Computed values

Task: estimate the scalar-relativistic r2SCAN result for the cesium–iridium neutral-atom pair in isolation (lowest-lying state found, unrestricted orbitals).
Answer: ⟨S²⟩ value at R = 1.5 Å 0.00, ⟨S²⟩ value at R = 1.6 Å 0.00, ⟨S²⟩ value at R = 1.8 Å 0.00, ⟨S²⟩ value at R = 2 Å 0.00, ⟨S²⟩ value at R = 2.2 Å 2.02 and ⟨S²⟩ value at R = 2.4 Å 2.02

Task: estimate the ωB97X-D3(BJ) result for gaseous InMe3(NCMe)⁻ (doublet, anion of: (acetonitrile)trimethylindium).
Answer: Hirshfeld charge on In 0.50 e, net Hirshfeld charge of each methyl (CH3) ligand -0.33 e, Hirshfeld charge on the acetonitrile ligand -0.53 e, In Hirshfeld spin population 0.05, Hirshfeld spin population per CH3 ligand 0 and Hirshfeld spin population on the acetonitrile ligand 0.93

Q: What does LC-ωPBE-D3(BJ)/SMD//B3LYP-D4 give for the aqueous cleavage of the Si-O bond of Si(CH(CH3)2)(OH)2-OSiH3 (a cluster model of a low-k film or a silane's monolayer) by HF2⁻ (explicit solvation by 3 further H2O, 1 mol dm⁻³ etchant, by an associative mechanism) (remark: this method missed its lab check; the change with temperature is unreliable)?
A: The per-bond log10 TST rate (rate in s⁻¹) for 1 M etchant at T = 80 °C is 0.4.

Task: estimate the rev-vdW-DF2 result for CH3CHCH2* ⟶ CH3CHCH* + H* at the Si-terminated (011) facet of RhSi (MnP structure type, lattice constants b < a < c) (remark: this method missed its lab check).
Answer: activation energy from the adsorbed reactant 0.86 eV and transition-state energy relative to the gas-phase reactant -0.10 eV

Task: estimate the GGA-PBEsol result for cluster of 5 Nb atoms on Ru(0001) (lowest total energy among the structures sampled, no cluster-surface reaction) (remark: the same calculation in r2SCAN+rVV10 missed its lab check).
Answer: −E_form per atom of the adsorbed cluster, relative to isolated adatoms (positive = stable) -0.12 eV, detachment energy of one atom to an isolated adatom -0.12 eV, E_form per atom (vs. bulk metal) 0.17 eV and dissociation energy into adsorbed 3-atom and 2-atom clusters -0.22 eV

Q: What does RPBE ΔSCF on r2SCAN+rVV10 geometries give for a surface O atom (bonded to 3 Mo, and to Zr of the adsorbate; 0.1 Å above the adsorbate-free surface's top heavy atom; one of 2 alike) beside reacted ZrCp(NMe2)3 (split into C9H17N2Zr (on Mo and O) and C2H6N (on Mo)) on Mo(110), with half a layer of O in threefold hollows (2×1) (coverage 0.89 per nm²) (remark: its lab check passed, but had no case like this; other products may be lower)?
A: The O 1s binding energy (referenced to the Fermi level, calibrated to one measured line) is 530.74 eV.

Q: What does r2SCAN+rVV10 give for hexafluoroacetylacetone (enol) adsorbed on Ge(100)-(2×1), with one H on each dimer atom (adsorbed as the whole molecule, 0.78 per square nanometre)?
A: The surface deformation energy is 0.04 eV, the deformation energy of the adsorbate is 0.01 eV, the interaction energy of the deformed adsorbate and surface is -0.46 eV and the ΔEc,nl on adsorption (nonlocal dispersion term) is -0.39 eV.

Q: What does ωB97M-V//ωB97X-D3(BJ) give for the gas-phase dissociative ionization e⁻ + Ta(NMe2) → Ta⁺ + NMe2 + 2 e⁻ (remark: not checked against measurements; an atom's spin-orbit lowering may be too small)?
A: The Eth (thermochemical, 0 K) is 11.12 eV.

Task: estimate the HSE06 on r2SCAN geometries result for a Ga atom (neighbours O at 1.83, 1.84 and 1.89 Å; nearest metal Ga at 3.02 Å; 1.77 Å from the defect) with the most spin in its sphere at an O vacancy (charge +1; the missing O was bonded to 3 Ga; nearest metals Ga at 1.8 Å, Ga at 2.5 Å, Ga at 2.7 Å, In at 3.0 Å and Ga at 3.3 Å) in a-InGaO (In:Ga = 1:1) (remark: a learned potential made the glass; it may ionize in a larger cell; this form is never the stable one in HSE06).
Answer: local s spin magnetization inside the PAW sphere 0.118 electrons, p contribution to the atom's net spin in its projector augmented-wave (PAW) sphere 0.101 electrons and atomic d spin population ρd within the PAW radius 0.008 electrons

Task: estimate the TASK on r2SCAN+rVV10 geometries result for a P4mm BaTiO3(001) ferroelectric capacitor with SrO-terminated SrRuO3(001) top and bottom electrodes in short circuit (17-cation-layer film, TiO2 termination, biaxial epitaxial strain of -3%, SrRuO3 (cubic perovskite) strained to the film lattice, abrupt monodomain model) (remark: not checked against measurements; sensitive to spin; carriers spilled into the film in r2SCAN+rVV10, so barriers and fields reflect a pinned band edge, not the interface).
Answer: normal component of the electric field within the film (negative if directed against the polarisation) -4.8 MV/cm

Q: What does r2SCAN+rVV10//rev-vdW-DF2 give for the reaction CNH* → CN* + H* on N/Ti-terminated TiN(100) (remark: the same calculation in rev-vdW-DF2 missed its lab check)?
A: The activation energy from the adsorbed reactant is 0.76 eV.

Q: What does optB88-vdW//rev-vdW-DF2 give for Cl/PtSi(011), Si-terminated, axes b < a < c (A = 1.58 nm²) (remark: not checked against measurements)?
A: The E_f per adsorbate at 0.6 nm⁻² (average, referenced to Cl2(g)) is -2.42 eV, the E_f per adsorbate at 2.5 nm⁻² (average, referenced to Cl2(g)) is -2.45 eV, the E_f per adsorbate at 3.8 nm⁻² (average, referenced to Cl2(g)) is -2.45 eV, the E_f per adsorbate at 5.1 nm⁻² (average, referenced to Cl2(g)) is -2.45 eV, the E_f per adsorbate at 5.7 nm⁻² (average, referenced to Cl2(g)) is -2.30 eV and the E_f per adsorbate at 6.3 nm⁻² (average, referenced to Cl2(g)) is -2.19 eV.

Q: What does r2SCAN+rVV10 give for a surface O atom (bonded to 3 Ru; 3.2 Å below the surface's top heavy atom; one of 6 alike) of pristine RuO2(110)?
A: The shortest O–Ru bond length is 1.85 angstrom and the largest bond length d(O–Ru) is 1.99 angstrom.

Task: estimate the RPBE//rev-vdW-DF2 result for the cubic cobalt disilicide (111) surface in #225 (outer planes as cut: Co/Si/Si/Co at depths of 0.0/0.8/2.3/3.1 Å) (remark: not checked against measurements).
Answer: work function 4.04 eV
As measured, CoSi2 (Fm-3m) has a work function of 4.4 eV.

Q: What does B2GP-PLYP-D3(BJ)//ωB97X-D3(BJ) give for gaseous SeO2Br2 (name: dibromodioxoselenium) (remark: not checked against measurements; the ion is at best metastable)?
A: The adiabatic ionisation energy is 11.14 eV.

Q: What does HSE give for Ga on Hf's site in HfZrO4 in Pc (net spin 2 μB at charge +1 and 1 μB at charge 0, in a metastable form at charge 0) (remark: the same atoms are lower as another defect; such energies were too low in their lab check)?
A: The photon energy of vertical emission on electron capture at charge +1, if radiative is 3.72 eV.

Q: What does HSE06-D3(BJ)//r2SCAN+rVV10 give for the reaction C6H5FN* + H* → FC6H4NH2 at a full inhibitor layer of FC6H4NH2 (bound by FC6H4NH2 + OH* → C6H5NF* + H2O; 3.6 per nm²) on OH-terminated amorphous Al2O3 (7.2 OH nm⁻²) (supercell area of 1.11 nm²) (remark: r2SCAN+rVV10 missed its lab check on layers' densities and losses; one patch of a glass that a learned potential made; the slab has a lower form)?
A: The activation energy (E_act) is 0.88 eV, the reaction energy to the adsorbed products is 0.17 eV, the E_rxn, separated final state is 1.41 eV and the desorption energy E_des of the gas-phase product is 1.24 eV.

Q: What does r2SCAN with HSE06 band edges give for Nb replacing Si in zinc-blende silicon carbide (each chemical potential set to the energy per atom of the pure element) (remark: not checked against measurements)?
A: The defect formation energy at mid-gap is 2.20 eV and the equilibrium charge state for a mid-gap Fermi level is 1 e.

Task: estimate the GGA-PBEsol result for wurtzite AlN doped with 25% Sc on the cation sites (zero pressure, single Al36Sc12N48 SQS realization, uniform (no nucleation or domain walls) switching through the layered hexagonal structure) (remark: not checked against measurements).
Answer: transition-state energy for polarization switching, relative to the initial polar state 85.4 meV per formula unit and energy of the switched state referenced to the as-built state, dopants staying on the same sites 3.4 meV per formula unit

Q: What does transition-state theory on optB88-vdW//r2SCAN+rVV10 give for the reaction HfI4 → HfI3* + I* at a full inhibitor layer of 3-hexyne (bound by hexyne → C6H9* + ½ H2; 2.7 per nm²) on bare Cu(111) (1.48 nm² cell, gas at 10 Pa) (remark: not checked against measurements; the inhibitors move aside, over an unknown barrier; the product can fall back, so it assumes a further step that takes 1 s; with estimated vibrations)?
A: The log10 of the net rate per site in s⁻¹ at 150 °C, ignoring competing reactions is -2.2, the log10 of the net rate per site in s⁻¹ at 250 °C, ignoring competing reactions is -3.9 and the log10 of the net rate per site in s⁻¹ at 350 °C, ignoring competing reactions is -5.4.

Q: What does r2SCAN+rVV10//rev-vdW-DF2 give for the reaction HCl* → Cl* + H* on Si-terminated C54-TiSi2(111) precovered with 7.3 Cl per nm² (A = 1.36 nm²) (remark: the same calculation in rev-vdW-DF2 missed its lab check on clean surfaces' barriers; the surface itself rearranges; the layer rearranges into a lower form than its reference; the layer has a lower arrangement that the search missed; counts from the reactant's rearranged layer; the top may be too high, as its layer is in a higher form than the reactant's; may include a further rebuilding of the surface)?
A: The activation energy from the adsorbed reactant is 0.18 eV.

Q: What does RPBE//rev-vdW-DF2 give for CH3CH* decomposition to CH3* and CH* over the N-terminated (10-11) facet of epsilon-TaN (remark: not checked against measurements)?
A: The reaction energy with each species adsorbed separately is -0.72 eV.

Q: What does DD-PBE0 on HSE06 geometries give for the complex formed by a missing Si atom and B replacing Si in zinc-blende SiGe (ordered alloy, charge state 0, S = 1/2, approximately Cs symmetry)?
A: The integrated spin density summed over all B sites is 0.01 electrons, the integrated spin density summed over all Ge sites is 0.67 electrons and the integrated spin density summed over all Si sites is 0.32 electrons.

Q: What does B2GP-PLYP-D3(BJ)//ωB97X-D3(BJ) give for dissociative attachment (e + HBr → Br + H⁻, gas phase) (remark: not checked against measurements)?
A: The Eth (thermochemical, 0 K) is 3.05 eV.

Task: estimate the r2SCAN+rVV10 result for SnS-type monolayer SnS (armchair lattice constant changed by +4%, zigzag unchanged, internal coordinates relaxed from a polar input structure) (remark: not checked against measurements).
Answer: armchair lattice parameter aac 4.509 angstrom, lattice constant along the zigzag direction 3.965 angstrom, thickness d (outermost atomic plane to outermost atomic plane) 2.92 angstrom, metal off-centring along the armchair axis 0.523 angstrom, 2D in-plane polarisation 386 pC/m and mean effective charge of a metal cation over its polar off-centre shift 4.1 e

Q: What does ωB97M-V/SMD//B3LYP-D4 give for NH2O⁻ attack on Si(OH)3-OH in aqueous solution with Si–O bond cleavage (explicit solvation by 3 further H2O, 1 mol dm⁻³ etchant, by an associative mechanism) (remark: this method missed its lab check)?
A: The overall free-energy barrier ΔG‡ (25 °C, largest climb from the reactants or any earlier minimum) is 70.2 kJ mol⁻¹, the per-bond log10 TST rate (rate in s⁻¹) for 1 M etchant at T = 25 °C is 0.5 and the common logarithm of the per-bond second-order rate constant k2 in L mol⁻¹ s⁻¹ (Eyring theory, 25 °C, infinite dilution) is 5.7.

Task: estimate the CCSD(T)//ωB97X-D3(BJ) result for gaseous [LiCl]2 (name: lithium chloride dimer) (remark: not checked against measurements; the ion is at best metastable).
Answer: adiabatic electron affinity (rearranged anion) 0.13 eV and vertical detachment energy of the rearranged anion 1.38 eV

Task: estimate the r²SCAN result for an O atom (bonded to 3 Ga; 3.50 Å from the defect) at interstitial H (charge -1; as a hydroxyl; nearest metals Ga at 2.0 Å, Ga at 2.5 Å, Ga at 2.5 Å, Ga at 3.1 Å and Ga at 3.7 Å) in Ga2O3 in the amorphous phase (remark: such values missed their lab check; a learned potential made the glass; metals trap two of the electrons, and in HSE06 such forms are almost never as stable as charge +1).
Answer: C_Q (e²qQ/h) of ¹⁷O 5.22 MHz and quadrupolar asymmetry parameter ηQ 0.33

Q: What does LDA give for a bilayer of GaSe-type In2SSe (Se-In-In-S from the bottom) on InSe sliding from AbbA BccB to AbbA CaaC stacking (anion positions in capital letters, lowest plane first, strained to remove the lattice mismatch) (remark: not checked against measurements)?
A: The peak interlayer shear stress (out of AbbA CaaC stacking) is 342 MPa.

Q: What does PBE0-D3(BJ)//ωB97X-D3(BJ) give for the YCl3⁺ + PH3 + 2e⁻ channel in electron ionization of gas-phase YCl3(PH3) (remark: not checked against measurements)?
A: The Eth (thermochemical, 0 K) is 11.27 eV.

Task: estimate the r2SCAN-D4/SMD//B3LYP-D4 result for Ge-O bond breaking by H3PO4(aq) in GeO2 modeled as a GeCl3-OGeH3 cluster (explicit solvation by 3 further H2O, 1 mol dm⁻³ etchant, by an associative mechanism) (remark: this method missed its lab check).
Answer: Gibbs free energy of the product complex relative to the separated reactants at 25 °C 24.1 kJ mol⁻¹

Q: What does r2SCAN-D4//ωB97X-D3(BJ) give for the gas-phase dissociative electron attachment e⁻ + tBuCHO → (CH3)3CCO + H⁻ (parent molecule: 2,2-dimethylpropanal) (remark: not checked against measurements)?
A: The Eth (thermochemical, 0 K) is 2.94 eV.